First-principles data

HgWO4 [C2/c], Ga substituting for Hg, 1 in 4
functional: HSE06
remark: doubtful: it includes the strain energy of another functional's geometry
substitution energy E_sub: -0.9 eV

Sc2Si3 [#43], Zr at the Sc position (Zr(Sc)), 1-in-12 replacement
functional: TM
remark: doubtful: it includes the strain energy of another functional's geometry
substitution energy E_sub: -0.2 eV